Computed values

OH-terminated amorphous SiO2 (4.1 OH nm⁻²), band of the rock of CH3 bonded to N (mixed with the rock of CH3 bonded to C; the higher in wavenumber of 2 such; 3 modes per cell) at the reacting site before the step O-H* + O-Hf(NEtMe)3* → (O)2Hf(NEtMe)2* + HNEtMe (earlier: Hf(NEtMe)4 binds at O-H and loses NEtMe as HNEtMe), 1.5 nm² supercell by DFT-PBEsol (remark: not checked against measurements; one small patch, and a learned potential made the glass) => infrared band strength per cell for out-of-plane polarisation 13 km/mol